DFT results

Formula	Space group	System	Functional	Result
barium hafnium niobium oxide (Ba4Hf3Nb4O15)	P4/mmm	-	r2SCAN	surface energy for the energetically favored orientation and termination 1.06 J m-2
Ca2Mg3Au9	C222	-	r2SCAN	surface energy for the energetically favored orientation and termination 0.76 J m-2; work function of the most stable termination of the lowest-energy surface 4.49 eV
CsPt4Te2	Cmmm	-	r2SCAN	surface energy for the energetically favored orientation and termination 0.25 J m-2; work function of the most stable termination of the lowest-energy surface 1.04 eV
YZr3N4	Pm-3m	-	r2SCAN	surface energy for the energetically favored orientation and termination 1.22 J m-2; work function of the most stable termination of the lowest-energy surface 1.60 eV
titanium aluminum boride (Ti7Al3B20)	P6/mmm	element: Al	r2SCAN	surface energy for the energetically favored orientation and termination 1.25 J m-2; work function of the most stable termination of the lowest-energy surface 4.57 eV; exposed Al fraction on the most stable surface (top view) 98 %
strontium aluminum silicide (Sr3Al10Si2)	C2/m	-	r2SCAN	surface energy for the energetically favored orientation and termination 0.72 J m-2
Cs2Zr9C6Bi2Te2	R-3	-	r2SCAN	surface energy for the energetically favored orientation and termination 0.06 J m-2; work function of the most stable termination of the lowest-energy surface 0.98 eV
intermetallic Ta3Pt	Pm-3n	element: Pt	r2SCAN	surface energy for the energetically favored orientation and termination 2.53 J m-2; work function of the most stable termination of the lowest-energy surface 4.91 eV; exposed Pt fraction on the most stable surface (top view) 54 %
intermetallic BaLaPdPt	Pmmn	-	r2SCAN+rVV10	surface energy for the energetically favored orientation and termination 0.38 J m-2; work function of the most stable termination of the lowest-energy surface 1.96 eV
BaHfTi7O3N7	I4/mmm	-	r2SCAN	surface energy for the energetically favored orientation and termination 0.57 J m-2; work function of the most stable termination of the lowest-energy surface 0.89 eV
intermetallic Ni9Pt	Cmmm	-	r2SCAN	surface energy for the energetically favored orientation and termination 1.99 J m-2; work function of the most stable termination of the lowest-energy surface 4.89 eV; exposed Pt fraction on the most stable surface (top view) 11 %
intermetallic Cu8Al	P-31m	element: Al	r2SCAN	surface energy for the energetically favored orientation and termination 1.02 J m-2; work function of the most stable termination of the lowest-energy surface 4.78 eV; exposed Al fraction on the most stable surface (top view) 34 %
cesium zirconium selenide (CsZr28Se30)	Pmm2	-	r2SCAN	surface energy for the energetically favored orientation and termination 0.18 J m-2; work function of the most stable termination of the lowest-energy surface 0.86 eV
barium scandium ruthenium germanide (BaSc2RuGe)	P4/nmm	-	r2SCAN	surface energy for the energetically favored orientation and termination 0.26 J m-2; work function of the most stable termination of the lowest-energy surface 1.86 eV
K2WMo2O10	P212121	-	r2SCAN+rVV10	surface energy for the energetically favored orientation and termination 0.29 J m-2
Ho5Si2B8	P4/mbm	element: Si	r2SCAN	surface energy for the energetically favored orientation and termination 1.31 J m-2; exposed Si fraction on the most stable surface (top view) 0.00 %
nickel zinc silicide (Ni4Zn3Si2)	P4/mmm	element: Si	r2SCAN	surface energy for the energetically favored orientation and termination 1.09 J m-2; work function of the most stable termination of the lowest-energy surface 4.00 eV; exposed Si fraction on the most stable surface (top view) 0.00 %
strontium thorium ruthenium sulfide (SrTh3RuS3)	P4/mmm	-	r2SCAN+rVV10	surface energy for the energetically favored orientation and termination 0.63 J m-2; work function of the most stable termination of the lowest-energy surface 1.53 eV
intermetallic Zr3Ir	I-42m	element: Ir	r2SCAN	surface energy for the energetically favored orientation and termination 1.69 J m-2
Rh4CsGeSiAs	P4/mmm	-	r2SCAN	surface energy for the energetically favored orientation and termination 0.07 J m-2; work function of the most stable termination of the lowest-energy surface 1.97 eV
Al2NbN4H2	P63/mmc	-	r2SCAN	surface energy for the energetically favored orientation and termination 0.05 J m-2; work function of the most stable termination of the lowest-energy surface 1.34 eV
thorium niobium carbide (ThNbC2)	Pnma	-	r2SCAN	surface energy for the energetically favored orientation and termination 1.10 J m-2; work function of the most stable termination of the lowest-energy surface 2.70 eV
IrRu7La3BaB8	P-1	-	r2SCAN	surface energy for the energetically favored orientation and termination 0.40 J m-2; work function of the most stable termination of the lowest-energy surface 1.99 eV
barium zinc silicide (Ba2ZnSi3)	P6/mmm	-	r2SCAN+rVV10	surface energy for the energetically favored orientation and termination 0.75 J m-2; work function of the most stable termination of the lowest-energy surface 3.19 eV
Ta2Te3	C2/m	-	r2SCAN+rVV10	surface energy for the energetically favored orientation and termination 0.19 J m-2; work function of the most stable termination of the lowest-energy surface 4.82 eV
intermetallic Mg3Al	Pm-3m	element: Al	r2SCAN	surface energy for the energetically favored orientation and termination 0.61 J m-2; work function of the most stable termination of the lowest-energy surface 3.82 eV; exposed Al fraction on the most stable surface (top view) 13 %
barium strontium lanthanum telluride (BaSr2La3Te6)	P-4m2	-	r2SCAN+rVV10	surface energy for the energetically favored orientation and termination 0.44 J m-2; work function of the most stable termination of the lowest-energy surface 2.15 eV
SnRu2Sc2Y2Ba	Cmcm	-	r2SCAN+rVV10	surface energy for the energetically favored orientation and termination 0.39 J m-2; work function of the most stable termination of the lowest-energy surface 2.09 eV
CsTa8Te12	P-1	-	r2SCAN+rVV10	surface energy for the energetically favored orientation and termination 0.13 J m-2; work function of the most stable termination of the lowest-energy surface 3.10 eV
Al2Ir6Sc6BaSb2	P-4m2	-	r2SCAN	surface energy for the energetically favored orientation and termination 0.42 J m-2
calcium hafnium nitride (CaHf2N3)	P-3m1	-	r2SCAN	surface energy for the energetically favored orientation and termination 1.36 J m-2; work function of the most stable termination of the lowest-energy surface 1.74 eV
Sc8SrAs4Se6	P2/m	-	r2SCAN	surface energy for the energetically favored orientation and termination 0.59 J m-2; work function of the most stable termination of the lowest-energy surface 1.13 eV